Simulation summary

## NASICON NaZr2(PO4)3
r²SCAN+rVV10 results
density: 3.20 g/cm3
energy relative to competing phases: -36 meV atom⁻¹
cohesive energy per atom: 6.19 eV per atom
lab value: density 3.2 g/cm³ (ceramic, X-ray density, XRD Rietveld refinement)

## MgZn4S5 (space group I-4)
r²SCAN results
density: 3.67 g/cm3
energy relative to competing phases: 13 meV atom⁻¹
cohesive energy per atom: 3.34 eV per atom

## YC (space group C2/m)
vdW-DF3-opt2 results
density: 4.37 g/cm3
energy relative to competing phases: 87 meV atom⁻¹
total density of states (TDOS) at EF: 0.39 per eV per atom

## ZnSi2PN5 (space group Cm)
r²SCAN results
density: 3.83 g/cm3
energy relative to competing phases: 137 meV atom⁻¹
cohesive energy per atom: 5.04 eV per atom

## AgMg2ScS4 (space group Cmmm)
r²SCAN+rVV10 results
density: 3.72 g/cm3
energy relative to competing phases: 30 meV atom⁻¹
cohesive energy per atom: 4.45 eV per atom

## HfNiSi (space group P63/mmc), no spin
r²SCAN results
density: 9.85 g/cm3
cohesive energy per atom: 6.01 eV per atom
total density of states (TDOS) at EF: 0.605 per eV per atom

## SnBi3Sb6 (space group R3m)
r²SCAN+rVV10 results
density: 7.66 g/cm3
energy relative to competing phases: 17 meV atom⁻¹
cohesive energy per atom: 2.78 eV per atom
total density of states (TDOS) at EF: 0.30 per eV per atom

## Ga2Te5 (space group P21/c)
r²SCAN+rVV10 results
density: 5.51 g/cm3
energy relative to competing phases: 51 meV atom⁻¹
cohesive energy per atom: 2.89 eV per atom
lab value: Ga2Te5 (tetragonal, I4/m): density 5.85 g/cm³

## Mg5Pd5Sb (space group P3m1)
r²SCAN+rVV10 results
density: 6.92 g/cm3
energy relative to competing phases: 2 meV atom⁻¹
cohesive energy per atom: 3.78 eV per atom
total density of states (TDOS) at EF: 0.38 per eV per atom

## Mg5Al6O14 (space group P-1)
r²SCAN results
density: 3.60 g/cm3
energy relative to competing phases: 43 meV atom⁻¹
cohesive energy per atom: 5.96 eV per atom

## Li3CaSbO5 (space group P-1)
r²SCAN results
density: 4.11 g/cm3
cohesive energy per atom: 4.60 eV per atom

## TaWB (space group Ima2)
GGA-PBEsol results
density: 16.35 g/cm3
energy relative to competing phases: 130 meV atom⁻¹
total density of states (TDOS) at EF: 0.25 per eV per atom

## TiTa3 (space group C2/m)
r²SCAN results
density: 13.74 g/cm3
cohesive energy per atom: 7.10 eV per atom
total density of states (TDOS) at EF: 1.261 per eV per atom

## Ag3Ge2Si3P6 (space group I-43m)
r²SCAN results
density: 4.61 g/cm3
energy relative to competing phases: -36 meV atom⁻¹
cohesive energy per atom: 3.77 eV per atom

## ZnInF3 (space group P63/mmc)
r²SCAN results
density: 5.45 g/cm3
energy relative to competing phases: 72 meV atom⁻¹
cohesive energy per atom: 3.53 eV per atom

## CaMnSn (space group P4/nmm)
r²SCAN results
density: 4.71 g/cm3
energy relative to competing phases: -43 meV atom⁻¹
cohesive energy per atom: 3.40 eV per atom